| crystal | symmetry | theory | R(450 nm) [%] | R(550 nm) [%] | R(633 nm) [%] | R(650 nm) [%] |
|---|---|---|---|---|---|---|
| TiTaCAs | P6_3mc, No. 186 | r²SCAN | 46 | 47 | 51 | 52 |
| Sr2Ca2Zn3Si5 | P-6m2, No. 187 | r²SCAN | 42 | 47 | 47 | 47 |
| ScMg3Ag4 | P4/mmm | r²SCAN | 67 | 63 | 65 | 65 |
| LaPd2Sb2 | I4/mmm | r²SCAN | 49 | 53 | 53 | 53 |
| BaPt2GaGe | I4mm, No. 107 | r²SCAN | 37 | 41 | 64 | 67 |
| Lu5Pb3 | P6_3/mcm, No. 193 | r²SCAN | 52 | 54 | 53 | 52 |
| Hf3Rh2Ir | P-3m1, No. 164 | r²SCAN | 32 | 34 | 56 | 59 |
| YSc2Pt3 | P4/mmm, No. 123 | r²SCAN | 31 | 54 | 59 | 61 |
| Y2Pd3AlGe4 | P-4m2, No. 115 | r²SCAN | 49 | 47 | 51 | 51 |
| Co3Ir | Cmmm, No. 65 | r²SCAN | 58 | 63 | 64 | 64 |
| TbNi4As2 | P4_2/mnm, No. 136 | r²SCAN | 43 | 47 | 53 | 53 |
| Rh2PdSi2 | P4/mbm, No. 127 | r²SCAN | 37 | 35 | 50 | 53 |
| Mg2Ir12P7 | P-6, No. 174 | r²SCAN | 49 | 46 | 48 | 48 |
| ZrAgB | Cmcm, No. 63 | r²SCAN | 46 | 45 | 48 | 50 |
| Ta4NbRu | Cmmm, No. 65 | r²SCAN | 62 | 61 | 60 | 60 |
| Ta5GaP2 | I4/mcm | r²SCAN | 49 | 55 | 55 | 55 |